According to r2SCAN, of the electrons alone, at long wavelengths, Ba3Bi2Lu2O12Sr [P-4m2, tetragonal] has a birefringence Δn of 0.000 and an index of refraction of 2.118. According to r2SCAN, of the electrons alone, at long wavelengths, GeHf3O8 [I-42m, tetragonal] has a birefringence Δn of 0.078 and an index of refraction of 2.126. At the PBEsol+U, on the structure from r2SCAN, of the electrons alone, at long wavelengths level, the magnesium manganese telluride MgMnTe2 [P-4m2, tetragonal] shows a birefringence Δn of 0.018 and an index of refraction of 2.473. According to r2SCAN, of the electrons alone, at long wavelengths, Y2ZrO5 [P21/c] has a birefringence Δn of 0.085 and an index of refraction of 2.051. According to r2SCANh, of the electrons alone, at long wavelengths, B4InLiO10Sr2 [P21/c, monoclinic] has a birefringence Δn of 0.089 and an index of refraction of 1.688. At the r2SCANh, of the electrons alone, at long wavelengths level, Sr2Ti3O8 [Cmm2] shows a birefringence Δn of 0.010 and an index of refraction of 2.220. At the HSE06, of the electrons alone, at long wavelengths level, LaCu3Se3 [P-31m] shows a birefringence Δn of 0.134 and an index of refraction of 2.857. At the HSE06, on the structure from r2SCAN+U, of the electrons alone, at long wavelengths level, CdNi2O6Te [R3, rhombohedral] shows a birefringence Δn of 0.024 and an index of refraction of 2.053. According to PBE0, of the electrons alone, at long wavelengths, the barium gallium oxide Ba2Ga6O11 [Pnnm, orthorhombic] has a birefringence Δn of 0.009 and an index of refraction of 1.816. At the B3LYP, of the electrons alone, at long wavelengths level, Ag2CdSiTeS3 [Cm] shows a birefringence Δn of 0.106 and an index of refraction of 2.457. According to PBE0, of the electrons alone, at long wavelengths, the calcium niobium oxide CaNb2O4 [Pbcm, orthorhombic] has a birefringence Δn of 1.181 and an index of refraction of 2.769. According to r2SCAN, of the electrons alone, at long wavelengths, Y2Ge2O7 [P21/c] has a birefringence Δn of 0.037 and an index of refraction of 1.819. Experiment gives Y2Ge2O7 (P41212) a refractive index of 1.84. At the r2SCANh, of the electrons alone, at long wavelengths level, TiGe2O6 [P42/mnm] shows a birefringence Δn of 0.147 and an index of refraction of 2.155. According to HSE06, of the electrons alone, at long wavelengths, the barium niobium oxide Ba5Nb4O15 [P-3m1, trigonal] has a birefringence Δn of 0.124 and an index of refraction of 2.089. According to r2SCANh, of the electrons alone, at long wavelengths, the neodymium gallium oxide Nd3GaO6 [Cmc21, orthorhombic] has a birefringence Δn of 0.029 and an index of refraction of 1.956. According to r2SCAN, of the electrons alone, at long wavelengths, zinc pyroarsenate (Zn2As2O7) [C2/c, monoclinic] has a birefringence Δn of 0.035 and an index of refraction of 1.835. According to r2SCANh, of the electrons alone, at long wavelengths, ZrSiO4 [I41/amd] has a birefringence Δn of 0.051 and an index of refraction of 1.926. In experiments on it, the size of the birefringence is 0.059 (zircon, at 589 nm) and the refractive index is 1.923 (zircon, at 589.3 nm, 293 K). At the HSE06, of the electrons alone, at long wavelengths level, potassium neodymium tungstate (KNdW2O8) [C2/m, monoclinic] shows a birefringence Δn of 0.056 and an index of refraction of 1.907. When KNdW2O8 (C2/c) is measured, the refractive index is 1.857 (at 589 nm). According to r2SCAN, of the electrons alone, at long wavelengths, As4GeSiZn2 [I-4, tetragonal] has a birefringence Δn of 0.053 and an index of refraction of 3.479. According to HSEsol, of the electrons alone, at long wavelengths, Br4SeTl2 [I4/mmm, tetragonal] has a birefringence Δn of 0.298 and an index of refraction of 2.154. At the HSE06, on the structure from r2SCAN+U, of the electrons alone, at long wavelengths level, the lithium manganese titanium oxide Li2MnTi3O8 [P31c, trigonal] shows a birefringence Δn of 0.232 and an index of refraction of 2.074. According to HSE06, on the structure from r2SCAN, of the electrons alone, at long wavelengths, the gadolinium aluminum sulfide Gd3AlS6 [Cmc21, orthorhombic] has a birefringence Δn of 0.045 and an index of refraction of 2.352. At the r2SCAN, of the electrons alone, at long wavelengths level, Cu2S3SiTeZn [Cm, monoclinic] shows a birefringence Δn of 0.132 and an index of refraction of 2.776. According to HSE06, of the electrons alone, at long wavelengths, Cs2TeO3 [P321] has a birefringence Δn of 0.035 and an index of refraction of 1.634.